Simulation summary

crystal & system & method & remark & result \\
\hline
MeCHO adsorbed on dried amorphous SiO2, with strained, exposed Si and 1.4 free OH per nm² & coverage 0.69 per nm², intact & r2SCAN+rVV10 & one small patch, and a learned potential made the glass; the surface is metastable, as it has a lower form; at best metastable, as a reacted form is lower in r2SCAN+rVV10 & deformation energy of the surface 0.89 eV; deformation energy of the adsorbate 0.11 eV; interaction energy of the deformed adsorbate and surface -2.25 eV; nonlocal dispersion term of the adsorption energy -0.22 eV \\
NH3 adsorbed on Si(100)-(2×1), with one H on each dimer atom & coverage 0.85 per nm², intact & r2SCAN+rVV10 & - & deformation energy of the surface 0.01 eV; deformation energy of the adsorbate 0.00 eV; interaction energy of the deformed adsorbate and surface -0.27 eV; nonlocal dispersion term of the adsorption energy -0.12 eV; zero-point energy change on adsorption 0.05 eV; highest harmonic wavenumber of the adsorbate 3586 cm-1 \\
bromine adatom on amorphous HfO$_{2}$ with a surface OH density of 6.7 per nm² & coverage 0.84 per nm² & r2SCAN+rVV10 & the gap nearly closes, so it's sensitive to the cell and method; one small patch, and a learned potential made the glass & deformation energy of the surface 1.85 eV; interaction energy of the deformed adsorbate and surface -2.99 eV; nonlocal dispersion term of the adsorption energy -0.20 eV; zero-point energy change on adsorption 0.02 eV; highest harmonic wavenumber of the adsorbate 169 cm-1 \\
fluorinated α-Al$_{2}$O$_{3}$(0001) (15.3 bridging F/nm²) with adsorbed F$_{2}$ & coverage 0.73 per nm², intact & r2SCAN+rVV10 & - & deformation energy of the surface 0.00 eV; deformation energy of the adsorbate 0.00 eV; interaction energy of the deformed adsorbate and surface -0.12 eV; nonlocal dispersion term of the adsorption energy -0.08 eV; zero-point energy change on adsorption 0.02 eV; highest harmonic wavenumber of the adsorbate 1045 cm-1 \\